At the DFT (PBEsol) level, calcium cadmium zinc antimonide (CaCdZnSb2) [No. 156] (-1% (0001) biaxial strain) shows an energy relative to the unstrained structure of 1.892 meV per atom, an average in-plane stress (tensile positive) of -1.027 GPa and a N(E) within ~0.2 eV of E_F of 0.034 states/eV per atom. At the DFT (PBEsol) level, α-cristobalite SiO2 [P43212] (+1% uniaxial strain along [110]) shows an energy relative to the unstrained structure of 0.232 meV per atom and a uniaxial stress (+ tensile, − compressive) of 0.561 GPa. According to MACE-MPA-0 (machine-learned potential), magnesium zirconium oxide (MgZr2O5) [No. 63] (-0.75% (001) biaxial strain) has an energy relative to the unstrained structure of 1.404 meV per atom and an average in-plane stress (tensile positive) of -2.166 GPa. According to PET-OMat-S (machine-learned potential), rock-salt titanium(III) nitride [No. 225] (ε_[001] = +2%, uniaxial) has an energy relative to the unstrained structure of 4.967 meV per atom and a uniaxial stress (+ tensile, − compressive) of 8.040 GPa. According to PET-OMAD-S (machine-learned potential), titanium [No. 191] (ε_[11-20] = +1%, uniaxial) has an energy relative to the unstrained structure of 0.757 meV per atom and a uniaxial stress (+ tensile, − compressive) of 1.547 GPa. According to DFT (PBEsol), Li4CaMgSi2 [R3m] (+2% biaxial strain in the (0001) plane) has an energy relative to the unstrained structure of -0.359 meV per atom and an average in-plane stress (tensile positive) of -0.131 GPa. At the DFT (PBEsol) level, CdZnSSe [P3m1] (-0.8% uniaxial strain along [0001]) shows an energy relative to the unstrained structure of 0.509 meV per atom and a uniaxial stress (+ tensile, − compressive) of -0.743 GPa. At the non-SCC DFTB+LJ (tight binding) level, SiC7 [No. 215] (-1% (001) biaxial strain) shows an energy relative to the unstrained structure of 3.567 meV per atom and an average in-plane stress (tensile positive) of -7.999 GPa. At the PET-OMat-S (machine-learned potential) level, magnesium chromite [No. 141] ((001) plane strained biaxially by +3%, remaining dimensions unchanged) (remark: doubtful) shows an energy relative to the unstrained structure of 21.28 meV per atom and an average in-plane stress (tensile positive) of 9.674 GPa. At the CHGNet 0.3.0 (machine-learned potential) level, ordered PbSe0.5S0.5 [No. 123] (under uniaxial strain of +2.4% in the [001] direction, other dimensions fixed) shows an energy relative to the unstrained structure of 1.896 meV per atom and a uniaxial stress (+ tensile, − compressive) of 0.872 GPa. According to SevenNet-l3i5 (machine-learned potential), HfTiO4 [C2/m] (+4.5% biaxial strain in the (001) plane, other dimensions held) has an energy relative to the unstrained structure of 58.99 meV per atom and an average in-plane stress (tensile positive) of 13.78 GPa. According to MACE-MPA-0 (machine-learned potential), ordered Sn0.5Si0.5O2 [No. 5] (ε_[010] = +1.5%, uniaxial) has an energy relative to the unstrained structure of 0.498 meV per atom and a uniaxial stress (+ tensile, − compressive) of 0.583 GPa. According to PET-OMat-S (machine-learned potential), Mn2SbPb [No. 187] (+2% (0001) biaxial strain) has an energy relative to the unstrained structure of 6.322 meV per atom and an average in-plane stress (tensile positive) of 2.345 GPa. According to PET-OMat-S (machine-learned potential), In2GaSb2Bi [Imm2] (-3% uniaxial strain along [001]) has an energy relative to the unstrained structure of 3.175 meV per atom and a uniaxial stress (+ tensile, − compressive) of -0.927 GPa. According to MACE-MPA-0 (machine-learned potential), barium zirconium lead oxide (Ba2ZrPbO6) [No. 225] (+2% (111) biaxial strain) has an energy relative to the unstrained structure of 8.742 meV per atom and an average in-plane stress (tensile positive) of 4.334 GPa. According to PET-OMat-S (machine-learned potential), NaH [Fm-3m] (+2.4% uniaxial strain along [001], other dimensions held) has an energy relative to the unstrained structure of 1.141 meV per atom and a uniaxial stress (+ tensile, − compressive) of 1.029 GPa.